When the gas-phase dissociation Ni(CO)2(SMe2)⁺ → Ni(CO)2⁺ + Me2S is calculated with ωB97M-V//ωB97X-D3(BJ) (remark: not checked against measurements; far from the other functionals; the double hybrid and the other functionals disagree), the dissociation energy at 0 K is 1.74 eV.
We ran RPBE//rev-vdW-DF2 on CCCHCO adsorbed on Mo(110) (remark: the same calculation in rev-vdW-DF2 missed its lab check) and found that its formation energy taking CH$_4$(g), H$_2$O(g) and H$_2$(g) as reference states is 5.00 eV.